Calculated properties

Crystal & Symmetry & Theory & Remark & Energy of mixing ΔE_mix (reference states: Mg2Ge and Sr2Ge, both in space group Fm-3m) [meV atom⁻¹] \\
\hline
cubic Mg3SrGe2 & Pn-3m & DFT-LDA & doubtful: it includes the strain energy of another functional's geometry & 146.3 \\
cubic MgSr3Ge2 & Pn-3m & r2SCAN meta-GGA & doubtful: the cell and its end members may not have kept one structure & 107.8 \\